[HSE06] CdHg₂O₄Zn (I-42m): volume per atom = 16 A^3/atom
[r²SCAN+SOC] Cu2GeTe3 (Imm2), +2% biaxial strain in the (010) plane, other dimensions held: electronic density of states near the Fermi level (within about 0.2 eV) = 0.168 states/eV per atom, energy relative to the unstrained structure = 8.227 meV/atom, mean in-plane normal stress in the tension-positive convention = 2.330 GPa
[PBE0-1/3+SOC] Ge₄Pb₃S₃Se₄ (R3m) (remark: doubtful: it relaxed to a cell whose proportions differ from the given one's by over 8%): volume per atom = 25 A^3/atom
[r²SCAN+SOC] Ca2LaInN (P4/mmm): volume per atom = 25 A^3/atom